{"compound": "monolayer TiOF2 in the NbOI2 structure", "system": "relaxed from a polar start", "method": "r2SCAN+rVV10", "remark": "not checked against measurements; the polar form is unstable; another form is lower than the polar one", "valence band maximum at the Γ point with respect to the top-surface vacuum level [eV]": -8.407, "vacuum-aligned CBM at the Gamma point (top-side vacuum reference) [eV]": -5.087}
{"compound": "AbbA BaC-stacked ZrSSe/GaSe heterobilayer with ZrSSe on top, ordered S-Zr-Se from the bottom", "system": "sites lettered from the bottom, anions in capitals, strained to a common lattice", "method": "rev-vdW-DF2 with spin-orbit coupling", "remark": "not checked against measurements", "valence band maximum at the Γ point with respect to the top-surface vacuum level [eV]": -5.985, "wavefunction weight on layer 1 from the bottom at the valence band edge Ev [%]": 2, "wavefunction weight on layer 2 from the bottom at the valence band edge Ev [%]": 98, "E_CBM(M) − E_vac (top side) [eV]": -5.360, "proportion of the conduction-band-edge state localised in layer 1 from the bottom [%]": 2, "proportion of the conduction-band-edge state localised in layer 2 from the bottom [%]": 98}
{"compound": "an SnS-type monolayer of GeTe", "system": "relaxed from a polar start", "method": "PBEsol", "remark": "not checked against measurements", "Ev vs. top-surface vacuum level [eV]": -4.101, "conduction band minimum relative to the top vacuum level [eV]": -3.467}
{"compound": "bilayer of H-WSTe (Te-W-S from the bottom) on H-WSTe (S-W-Te from the bottom) in AbA BaB stacking", "system": "sites lettered from the bottom, anions in capitals", "method": "rev-vdW-DF2 with spin-orbit coupling", "remark": "not checked against measurements", "valence band maximum at the Γ point with respect to the top-surface vacuum level [eV]": -5.869, "wavefunction weight on layer 1 from the bottom at the valence band edge Ev [%]": 50, "wavefunction weight on layer 2 from the bottom at the valence band edge Ev [%]": 50, "conduction band edge Ec at 0.59 of the Γ–K distance from the zone center, relative to the vacuum level on the upper side [eV]": -4.897, "proportion of the conduction-band-edge state localised in layer 1 from the bottom [%]": 50, "proportion of the conduction-band-edge state localised in layer 2 from the bottom [%]": 50}
{"compound": "SnS-type PbSnSeTe monolayer with Sn and Te on top and Pb and Se on the bottom", "system": "relaxed from a polar start", "method": "r2SCAN+rVV10", "remark": "not checked against measurements", "VBM vs. top-side vacuum level at fractional position 0.83 along Γ–X, counted from Γ [eV]": -4.335, "conduction band minimum relative to the vacuum above (at 0.11 of the way from X to S) [eV]": -3.493}
{"compound": "a bilayer of WSSe (S-W-Se from the bottom) on WSSe (Se-W-S from the bottom) in AbA BcB stacking", "system": "under a vertical pressure of 8 GPa, sites lettered from the bottom, anions in capitals", "method": "optB86b-vdW", "remark": "not checked against measurements", "Ev vs. top-surface vacuum level [eV]": -4.339, "conduction band minimum relative to the top vacuum level [eV]": -3.711}
{"compound": "6-layer MoS2 with stacking sequence AbA-BcB-AbA-BcB-CaC-BcB", "system": "sites lettered from the bottom, anions in capitals", "method": "HSE06 on r2SCAN+rVV10 geometries", "remark": "not checked against measurements", "valence band maximum at the Γ point with respect to the top-surface vacuum level [eV]": -5.740, "wavefunction weight on layer 1 from the bottom at the valence band edge Ev [%]": 1, "wavefunction weight on layer 2 from the bottom at the valence band edge Ev [%]": 8, "wavefunction weight on layer 3 from the bottom at the valence band edge Ev [%]": 19, "wavefunction weight on layer 4 from the bottom at the valence band edge Ev [%]": 33, "wavefunction weight on layer 5 from the bottom at the valence band edge Ev [%]": 31}
{"compound": "a bilayer of GaSe-type Ga2SSe (S-Ga-Ga-Se from the bottom) on HfS2 in AbC BccB stacking", "system": "sites lettered from the bottom, anions in capitals, strained to a common lattice", "method": "rev-vdW-DF2", "remark": "not checked against measurements", "Ev vs. top-surface vacuum level [eV]": -6.031, "conduction band minimum relative to the top vacuum level [eV]": -5.043}